Simulation summary

According to ωB97X-D3(BJ), gaseous CN⁺ (triplet, cation of: cyano radical) has a Hirshfeld charge on the C atom of 0.68 e, a Hirshfeld charge on the N atom of 0.33 e, a Hirshfeld spin population on the C atom of 1.22 and a Hirshfeld spin population on the N atom of 0.78.

According to ωB97X-D3(BJ), gaseous CH2Cl2⁻ (doublet, in loosely held pieces, anion of: dichloromethane) has a Hirshfeld charge on the C atom of -0.13 e, a Hirshfeld charge on each H atom of 0.04 e, a least positive Hirshfeld charge on one Cl atom of -0.85 e, a most positive Hirshfeld charge on one Cl atom of -0.10 e, a Hirshfeld spin population on the C atom of 0.74 and a lowest Hirshfeld spin population on one H atom of 0.04.

At the ωB97X-D3(BJ) level, gaseous CBr2I (name: dibromoiodomethyl radical) shows a Hirshfeld charge on the C atom of -0.12 e, a Hirshfeld charge on each Br atom of 0.03 e, a Hirshfeld charge on the I atom of 0.07 e, a Hirshfeld spin population on the C atom of 0.61, a Hirshfeld spin population on each Br atom of 0.13 and a Hirshfeld spin population on the I atom of 0.12.

According to ωB97X-D3(BJ), gaseous CF2⁺ (doublet, cation of: difluorocarbene) has a Hirshfeld charge on the C atom of 0.60 e, a Hirshfeld charge on each F atom of 0.20 e, a Hirshfeld spin population on the C atom of 0.74 and a Hirshfeld spin population on each F atom of 0.13.